{"formula": "Ti3Co2Si3", "sg": "#63", "xc": "DFT (PBEsol)", "density of states within about 0.4 eV of the Fermi energy [states/eV per atom]": 0.801}
{"formula": "TaWS4", "sg": "#187", "xc": "DFT-LDA", "density of states within about 0.4 eV of the Fermi energy [states/eV per atom]": 0.335}
{"formula": "Li4Ag2PbBi", "sg": "#160", "xc": "r2SCAN+SOC", "density of states within about 0.4 eV of the Fermi energy [states/eV per atom]": 0.185}
{"formula": "Nb2Se3S", "case": "sheet", "xc": "DFT (PBE)", "remark": "doubtful", "density of states within about 0.4 eV of the Fermi energy [states/eV per atom]": 0.671}
{"formula": "PdSe", "sg": "P42/m", "xc": "r2SCAN+SOC", "remark": "doubtful: the average over energy may be far from the value at the Fermi level itself, and can even change the other way", "density of states within about 0.4 eV of the Fermi energy [states/eV per atom]": 0.166}
{"formula": "majindeite (Mg2Mo3O8)", "xc": "WC", "remark": "doubtful: the average over energy may be far from the value at the Fermi level itself, and can even change the other way", "density of states within about 0.4 eV of the Fermi energy [states/eV per atom]": 0.073}
{"formula": "Y2ClF", "case": "nanosheet", "xc": "DFT (PBE)", "remark": "doubtful", "density of states within about 0.4 eV of the Fermi energy [states/eV per atom]": 0.941}
{"formula": "SbI4", "sg": "#74", "case": "Ge substituting for Sb (Ge_Sb), 1 in 6", "xc": "DFT-LDA", "density of states within about 0.4 eV of the Fermi energy [states/eV per atom]": 0.695}
{"formula": "Co3NiGeSi3", "sg": "R3", "case": "Ga substituting for Ge, 1 in 4", "xc": "vdW-DF-cx", "density of states within about 0.4 eV of the Fermi energy [states/eV per atom]": 0.326}
{"formula": "TaMo2C3", "sg": "#187", "case": "S substituting for C (S_C) (site 4 of 4), 16.7% S", "xc": "PBE+SOC", "density of states within about 0.4 eV of the Fermi energy [states/eV per atom]": 0.207}
{"formula": "IrSeTe", "sg": "#146", "case": "neutral Te vacancy defect (Vac_Te) (site 1 of 2), 24-atom cell", "xc": "vdW-DF-C09", "density of states within about 0.4 eV of the Fermi energy [states/eV per atom]": 0.571}
{"formula": "Pd4GeSi", "sg": "P-6", "case": "Zn substituting for Ge (site 3 of 3), 1 in 6", "xc": "r2SCAN meta-GGA", "density of states within about 0.4 eV of the Fermi energy [states/eV per atom]": 0.274}
{"formula": "bcc Fe", "sg": "#229", "xc": "DFT (PBE)", "density of states within about 0.4 eV of the Fermi energy [states/eV per atom]": 0.916, "highest spin magnetic moment among all atomic sites [Bohr magnetons]": 2.299, "lab value": "ordered moment 2.2 μB (bcc, for Fe, 0 K, neutron diffraction)"}
{"formula": "MnPtSb", "sg": "F-43m", "xc": "WC", "density of states within about 0.4 eV of the Fermi energy [states/eV per atom]": 0.282, "spin polarization ratio near the Fermi energy [%]": 67.32, "highest spin magnetic moment among all atomic sites [Bohr magnetons]": 4.039, "lab value": "ordered moment 4.02 μB (half-Heusler, for Mn, spin moment only, XMCD sum rules)"}
{"formula": "CrAs", "sg": "Pnma", "case": "(010) surface, 7.2 Å film", "xc": "DFT (PBEsol)", "density of states within about 0.4 eV of the Fermi energy [states/eV per atom]": 0.673, "spin polarization ratio near the Fermi energy [%]": 42.72, "highest spin magnetic moment among all atomic sites [Bohr magnetons]": 2.752}
{"formula": "Co2NiSi6", "sg": "Immm", "case": "Cu substituting for Co, 12.5% Cu", "xc": "DFT (PBEsol)", "density of states within about 0.4 eV of the Fermi energy [states/eV per atom]": 0.202}